Ge2MnSe4 (space group R-3m), under an applied pressure of 1 GPa by HSE06 -> calculated bandgap 0.00 eV
V2Pd5Pt (space group I4/mmm) by PBEsol+DMFT (remark: not the ground state) -> maximum long-time d-shell magnetic moment in the paramagnetic phase 1.557 μB, highest instantaneous on-site magnetic moment of the d electrons 2.343 μB, quasiparticle mass enhancement 2.360
C40 TaGe2 by HSE06 (remark: without LO-TO splitting) -> highest Γ-point phonon frequency 256 1/cm
Ti2SbS (space group R3m) by HSE12s+SOC -> average volume per atom 17.3 Å^3/atom
CuCd2GaS4 (space group I-4) by SCAN -> calculated direct gap Eg,dir 0.886 eV
RbNa2As (space group R-3m) by SevenNet-0 (machine-learned potential) (remark: doubtful: it relaxed to a cell whose proportions differ from the given one's by over 8%) -> polycrystalline shear modulus in the Voigt-Reuss-Hill approximation 8.98 GPa, E_Hill 22.36 GPa, c11 43.58 GPa, c12 11.44 GPa, c13 3.24 GPa, c33 20.31 GPa
Na3In3SeS5 (space group P31m), under an applied pressure of 2 GPa by HSE06 (remark: without LO-TO splitting) -> highest Γ-point phonon frequency 294 1/cm
MgZnHgO3 (space group P2/m), ε_[001] = +2%, uniaxial by rMS-RPBEl -> calculated direct gap Eg,dir 1.307 eV